Calculated properties

a Si dangling bond (backed by two N and one O) with added SH near the interface of Si2N2O on Si(001), 3.4 Å into the amorphous Si2N2O from interface 2 | r2SCAN meta-GGA (remark: one site in one model; the site was built around H, so may be tight; a lower structure may be missing; its depth differs with its charge; not checked against measurements) | binding energy with respect to a gas-phase SH radical, positive when bound, with charge q = 0 before and after 1.45 eV | energy released on binding a free SH radical, E$_F$ at the VBM of Si 0.10 eV | E$_b$ (>0 bound, free SH radical reference) at midgap E$_F$ of Si 0.47 eV | ΔE$_b$ (positive if bound) vs. free •SH, E$_F$ = E$_c$ of Si 0.85 eV